Simulation summary

When AlRu2Nb (P4/mmm) is calculated with GGA-PBE, the electronic DOS in a window of about ±0.2 eV centered on the Fermi energy is 0.312 states/eV per atom and the average Fermi velocity is 4.390 10⁵ m/s. When SnTiS3Se (P3m1) is calculated with PBE+D3(BJ), the crystal density is 4.629 g/cc, the average nearest-neighbor distance is 2.554 angstrom, the cell parameter a is 3.499 angstrom, the unit-cell edge length c is 11.56 angstrom and the average distance from the Sn site to its 6 nearest neighbors is 2.653 angstrom. When Ta3CN2 (Amm2) (+0.5% biaxial strain parallel to (010)) is calculated with GGA-PBE, the strain energy per atom is 1.091 meV atom⁻¹ and the mean in-plane normal stress in the tension-positive convention is 2.946 GPa. When Fe9SrGe4 (I4/mcm) is calculated with GGA-PBE, the maximum spin magnetic moment on a single atom is 2.150 μB.